DFT results

ZnGeAs$_{2}$(101)/ZnSiAs$_{2}$(101) heterojunction, coincidence cell 2; r²SCAN+rVV10 with dielectric-dependent hybrid r²SCAN band edges (remark: not checked against measurements); valence band offset of the film with respect to the substrate 0.28 eV; conduction band offset of the film with respect to the substrate -0.52 eV
GaSb(110)/CdGeAs$_{2}$(101) heterojunction; r²SCAN+rVV10 with HSE06 band edges; valence band offset of the film with respect to the substrate 0.39 eV; conduction band offset of the film with respect to the substrate 0.55 eV
CaSb$_{2}$O$_{6}$(11$\bar{2}$0)/B(10$\bar{1}$1) heterojunction; r²SCAN+rVV10 with HSE06 band edges; valence band offset of the film with respect to the substrate -3.49 eV; conduction band offset of the film with respect to the substrate -0.73 eV
LaBO$_{3}$(101)/BiOF(001) heterojunction; r²SCAN+rVV10 with HSE06 band edges; valence band offset of the film with respect to the substrate 0.66 eV
PtO$_{2}$(110)/hexagonal MoS$_{2}$(0001) heterojunction; r²SCAN+rVV10 with HSE06 band edges; valence band offset of the film with respect to the substrate -1.02 eV; conduction band offset of the film with respect to the substrate -0.35 eV
InP(110)/Ba$_{3}$Nb$_{2}$O$_{8}$(01$\bar{1}$2) heterojunction; r²SCAN+rVV10 with HSE06 band edges; valence band offset of the film with respect to the substrate 2.96 eV; conduction band offset of the film with respect to the substrate -1.85 eV
PdS$_{2}$(001)/SiSe$_{2}$(010) heterojunction; r²SCAN+rVV10 with HSE06 band edges; valence band offset of the film with respect to the substrate 1.11 eV; conduction band offset of the film with respect to the substrate -0.64 eV
PbS(100)/Lu$_{2}$Si$_{2}$O$_{7}$(110) heterojunction; r²SCAN+rVV10 with HSE06 band edges; valence band offset of the film with respect to the substrate 3.14 eV
AlSb(110)/CuGaTe$_{2}$(110) heterojunction; HSE06 hybrid DFT; valence band offset of the film with respect to the substrate 0.07 eV
ZnSe(110)/ZnSiAs$_{2}$(110) heterojunction; r²SCAN+rVV10 with HSE06 band edges (remark: not checked against measurements); valence band offset of the film with respect to the substrate -0.90 eV; conduction band offset of the film with respect to the substrate -0.26 eV
Ca$_{2}$PI(0001)/SnS$_{2}$(0001) heterojunction; r²SCAN+rVV10 with HSE06 band edges; valence band offset of the film with respect to the substrate 1.71 eV; conduction band offset of the film with respect to the substrate 1.76 eV
AlAs(110)/Si(110) heterojunction, coincidence cell 3; r²SCAN+rVV10 with dielectric-dependent hybrid r²SCAN band edges (remark: this method missed its lab check); valence band offset of the film with respect to the substrate -0.65 eV; conduction band offset of the film with respect to the substrate 0.48 eV